SrRuH3 (Pm-3m) by r2SCAN meta-GGA → largest site-resolved magnetic moment 0.48 μ_B, magnetization 0.18 T, absolute DOS spin polarization at EF 31 %, E(lowest non-FM order) − E(FM) 1 meV per magnetic atom
Li2CoI4 (I-42m) by r2SCAN+U+rVV10 → largest site-resolved magnetic moment 2.61 μ_B, magnetization 0.00 T, E(lowest non-FM order) − E(FM) -1 meV per magnetic atom
FeCoP (P-62m) by DFT (PBE) → largest site-resolved magnetic moment 1.84 μ_B, magnetization 0.75 T, absolute DOS spin polarization at EF 54 %, E(lowest non-FM order) − E(FM) 56 meV per magnetic atom
Rb2LiTiF6 (Fm-3m) by r2SCAN+U (remark: the magnetic order is undecided) → largest site-resolved magnetic moment 0.72 μ_B, magnetization 0.08 T, E(lowest non-FM order) − E(FM) 0.0 meV per magnetic atom
MnVF6 (R-3) by DFT (PBE) → largest site-resolved magnetic moment 4.05 μ_B, E(lowest non-FM order) − E(FM) -19.3 meV per magnetic atom
Fe7O10 (C2/m) by r2SCAN+U → largest site-resolved magnetic moment 3.87 μ_B, magnetization 0.00 T, E(lowest non-FM order) − E(FM) -155.4 meV per magnetic atom
LuScFe4 (F-43m) by r2SCAN meta-GGA → largest site-resolved magnetic moment 2.49 μ_B, magnetization 0.91 T, absolute DOS spin polarization at EF 58 %, E(lowest non-FM order) − E(FM) 122 meV per magnetic atom
Co2ZrGe (Fm-3m) by r2SCAN meta-GGA → largest site-resolved magnetic moment 1.21 μ_B, magnetization 0.42 T, absolute DOS spin polarization at EF 100 %, E(lowest non-FM order) − E(FM) 139.7 meV per magnetic atom